We ran r²SCAN on Co2 Ge1 P1 [Pmn2<sub>1</sub>, no. 31] and found that its calculated band gap is 0.00 eV.
When Cr3CAs [Cmcm] is calculated with r²SCAN, the calculated band gap is 0.00 eV.